Within GGA-PBEsol, the (100) surface of BaYb2NiO5 (space group Immm) (3.7 Å film) (remark: 4f levels left out) is found to have an electron affinity of 2.85 eV. Within optPBE-vdW, the (11-20) surface of CsCaSbCl6 (space group P312) (14.0 Å film) is found to have an electron affinity of 3.56 eV.